GaN(0001), with NH2 on three in four of the top Ga atoms and NH3 on the rest, etch step *Ga + *NH2 + HF(g) + NH3(g) → *Ga-F + NH3(g) + NH3(g) (HF turning NH2 into NH3, with NH3 as the proton's relay), 1.05 nm² cell; rev-vdW-DF2//r2SCAN+rVV10 (remark: not checked against measurements; the polar slab has an unscreened field); joint adsorption energy of both molecules prior to reaction, with negative values for bound states: -1.04 eV; net reaction energy including product desorption, relative to the separated reactants: -1.25 eV; minimum ΔE_rxn over the sites sampled (separated reactants → separated products): -1.25 eV; ΔE from separated reactants to adsorbed products, prior to desorption: -0.28 eV
amorphous SiO2 with 4.1 F per nm², etch step (*O)3SiF + HF(g) + H2O(g) → (*O)2SiF2 + *OH + H2O(g) (HF breaking the Si-O back bond, with H2O as the proton's relay), at the Si that starts bonded to F at 1.56, O at 1.61, O at 1.62 and O at 1.64 Å, whose 1.64 Å bond breaks, 1.45 nm² cell; r2SCAN+rVV10 (remark: not checked against measurements; one patch of a glass that a learned potential made; one site of one small amorphous model; the surface is metastable, as it has a lower form); simultaneous adsorption energy of both reactant molecules (below zero when bound): -1.16 eV; energy of the separated products relative to the separated reactants: -1.23 eV; net energy change from separated reactants to separated products at the best site located: -1.33 eV; reaction energy before product desorption (relative to isolated reactants): -1.85 eV; energy required to desorb the volatile reaction product: 0.62 eV
H-terminated Si0.5Ge0.5(100)-(2×1) with one H per dimer atom, etch step (*Ge)(*Si)Si(OH)2 + H2O(g) + H2O(g) → (*Si)Si(OH)3 + *GeH + H2O(g) (H2O breaking the Si-Ge back bond, with a second H2O as the proton's relay; once the site has reacted with 1 H2O), at the Si coordinated before reaction to two O (1.64, 1.65 Å), one Si (2.36 Å) and one Ge (2.40 Å), the 2.40 Å bond breaking, 1.22 nm² cell; HSE06-D3(BJ)//r2SCAN+rVV10 with a ωB97M-V cluster correction (remark: not checked against measurements; one random arrangement of the alloy); simultaneous adsorption energy of both reactant molecules (below zero when bound): -0.98 eV; energy of the separated products relative to the separated reactants: -0.72 eV; reaction energy before product desorption (relative to isolated reactants): -1.02 eV; energy required to desorb the volatile reaction product: 0.30 eV
H/Ge(110) at a coverage of one H on every top-layer Ge atom, etch step (*Ge)(*GeH)GeF2 + HF(g) + H2O(g) → (*GeH)GeF3 + *GeH + H2O(g) (HF breaking the Ge-Ge back bond, with H2O as the proton's relay; once the site has reacted with 1 HF), simulation box with 1.36 nm² in-plane area; HSE06-D3(BJ)//r2SCAN+rVV10 (remark: not checked against measurements); simultaneous adsorption energy of both reactant molecules (below zero when bound): -0.94 eV; net energy change from separated reactants to separated products at the best site located: -0.44 eV
Si2N2O (amorphous, surface groups per nm²: 1.7 NH2, 3.4 OH, 3.4 NH), etch step (*N)(*O)2Si(NH2) + HF(g) + H2O(g) → (*N)(*O)2SiF + H2O(g) + NH3(g) (HF replacing NH2, with H2O as the proton's relay), Si site with initial bond lengths Si-O 1.63, 1.64 Å and Si-N 1.71, 1.72 Å, breaking the 1.71 Å bond, 1.18 nm² cell; r2SCAN+rVV10 (remark: not checked against measurements; one patch of a glass that a learned potential made; one site of one small amorphous model; the surface is metastable, as it has a lower form); simultaneous adsorption energy of both reactant molecules (below zero when bound): -1.72 eV
hydroxylated α-Al2O3(0001), with 15.3 bridging OH per nm², etch step *Al + *OH + HF(g) + H2O(g) → *Al-F + H2O(g) + H2O(g) (HF turning OH into H2O, with H2O as the proton's relay), 1.37 nm² cell; r2SCAN+rVV10 (remark: not checked against measurements); joint adsorption energy of both molecules prior to reaction, with negative values for bound states: -1.39 eV; minimum ΔE_rxn over the sites sampled (separated reactants → separated products): -0.74 eV
Br/Si(111) at a coverage of one Br on every top-layer Si atom, etch step (*Si)3SiBr + H2O(g) + H2O(g) → (*Si)3Si(OH) + HBr(g) + H2O(g) (H2O replacing Br, with a second H2O as the proton's relay), simulation box with 1.15 nm² in-plane area; rev-vdW-DF2//r2SCAN+rVV10 (remark: not checked against measurements); simultaneous adsorption energy of both reactant molecules (below zero when bound): -0.49 eV; energy of the separated products relative to the separated reactants: 0.13 eV; reaction energy before product desorption (relative to isolated reactants): -0.62 eV; energy to remove the two co-adsorbed product molecules to the gas phase: 0.75 eV
a-HfO2 with 6.7 OH/nm², etch step *Hf + *OH + HF(g) + HF(g) → *Hf-F + HF(g) + H2O(g) (HF turning OH into H2O, with a second HF as the proton's relay), periodic surface cell, 1.19 nm² in area; RPBE//r2SCAN+rVV10 (remark: not checked against measurements; one patch of a glass that a learned potential made); joint adsorption energy of both molecules prior to reaction, with negative values for bound states: -0.85 eV; net reaction energy including product desorption, relative to the separated reactants: -0.02 eV; minimum ΔE_rxn over the sites sampled (separated reactants → separated products): -0.79 eV; ΔE from separated reactants to adsorbed products, prior to desorption: -0.85 eV
a-Si3N4 (NH2 areal density = 4.3 nm⁻², NH areal density = 4.3 nm⁻²), etch step (*N)Si(OH)3 + H2O(g) + H2O(g) → *NH + H2O(g) + Si(OH)4(g) (H2O breaking the last Si-N back bond, with a second H2O as the proton's relay; once the site has reacted with 2 H2O), at the Si atom initially coordinated to three O at 1.62, 1.64 and 1.64 Å and one N at 1.75 Å, breaking the 1.75 Å bond, 1.16 nm² supercell; rev-vdW-DF2//r2SCAN+rVV10 (remark: not checked against measurements; one patch of a glass that a learned potential made; one site of one small amorphous model; the surface is metastable, as it has a lower form); simultaneous adsorption energy of both reactant molecules (below zero when bound): -1.22 eV
hydroxylated wurtzite ZnO(10-10), with 3.0 terminal OH, 3.0 bridging OH and 3.0 H2O per nm², etch step *Zn + *OH + HF(g) + HF(g) → *Zn-F + HF(g) + H2O(g) (HF turning OH into H2O, with a second HF as the proton's relay), 1.34 nm² cell; rev-vdW-DF2//r2SCAN+rVV10 (remark: not checked against measurements); simultaneous adsorption energy of both reactant molecules (below zero when bound): -1.00 eV; energy of the separated products relative to the separated reactants: -0.29 eV; reaction energy before product desorption (relative to isolated reactants): -1.53 eV; energy to remove the two co-adsorbed product molecules to the gas phase: 1.24 eV
GaAs(110) with one OH on each top Ga and one H on each top As, etch step *Ga + *OH + HF(g) + NH3(g) → *Ga-F + H2O(g) + NH3(g) (HF turning OH into H2O, with NH3 as the proton's relay), periodic surface cell, 1.35 nm² in area; rev-vdW-DF2//r2SCAN+rVV10 (remark: not checked against measurements; the surface is metastable, as it has a lower form); joint adsorption energy of both molecules prior to reaction, with negative values for bound states: -1.31 eV; net reaction energy including product desorption, relative to the separated reactants: -0.38 eV; ΔE from separated reactants to adsorbed products, prior to desorption: -1.47 eV; co-desorption energy of the two gaseous products: 1.09 eV
chlorinated (110) surface of rutile TiO2 bearing 2.6 Cl/nm² at terminal sites and 2.6 Cl/nm² at bridging sites, etch step *TiCl2 + *O + HF(g) + H2O(g) → *TiCl2-F + *O-H + H2O(g), where F is shared with Ti (HF splitting its H-F bond over TiCl2 and O, with H2O as the proton's relay), site with one Ti initially coordinated to four O (1.83, 1.84, 1.96, 2.01 Å) and two Cl (2.47, 2.50 Å), 1.15 nm² surface cell; HSE06-D3(BJ)//r2SCAN+rVV10 (remark: not checked against measurements; includes the strain of a crowded layer; sensitive to the slab's thickness); joint adsorption energy of both molecules prior to reaction, with negative values for bound states: -2.13 eV